First-principles data

crystal & case & functional & remark & O 1s binding energy shift in the initial-state approximation, relative to the O mean in the pristine film [eV] & O 1s binding energy shift in the initial-state approximation, relative to the same atom without the defect [eV] \\
\hline
amorphous InGaZnO4 (cooled at 3 K/ps) & O atom (bonded to 1 In and 3 Zn; 3.34 Å from the defect) at an O vacancy holding one H (charge +1; as H on metal; the missing O was bonded to 2 Ga and 1 Zn; nearest metals Ga at 1.8 Å, Ga at 2.0 Å, Zn at 2.7 Å, Zn at 2.9 Å and Zn at 3.2 Å) & r2SCAN meta-GGA & not checked against measurements; a learned potential made the glass; without the cell's charged background, about 0.2 eV higher per unit of positive charge; with the core hole its sign may differ & 0.32 & -0.06 \\